First-principles data

| crystal | symmetry | case | theory | remark | result |
|---|---|---|---|---|---|
| monoclinic indium niobate | - | - | LAK | - | calculated band gap 3.9 eV |
| orthorhombic intermetallic Mn2Fe4Al3Sn3 | #44 | - | r²SCAN | - | net spin moment 1.1 Bohr magnetons per atom |
| rhombohedral Ga3B2P3Sb2 | #160 | (0001) plane strained biaxially by +1% | rSCAN | - | near-Fermi-level density of states (DOS, window half-width ≈ 0.2 eV) 0.095 states/eV per atom |
| tetragonal intermetallic Ag2InAuSn2 | #115 | - | SevenNet-l3i5 (machine-learned potential) | doubtful: it relaxed to a cell whose proportions differ from the given one's by over 8% | E_form 0.0 eV/atom |